crystal; system; theory; remark; quadrupole coupling C_Q of ¹⁷O [MHz]; field-gradient asymmetry η
amorphous In-Zn-O with In:Zn = 1:1; "O atom (bonded to 3 In and 1 Zn; 3.99 Å from the defect) at interstitial H (charge -1; as a hydroxyl; nearest metals Zn at 2.6 Å, Zn at 2.6 Å, In at 2.7 Å, In at 2.7 Å and Zn at 3.0 Å)"; r²SCAN; "such values missed their lab check; a learned potential made the glass; it may ionize in a larger cell; metals trap two of the electrons, and in HSE06 such forms are almost never as stable as charge +1; includes a lasting rearrangement of the glass; the sign means little, as η is near 1"; 3.11; 0.92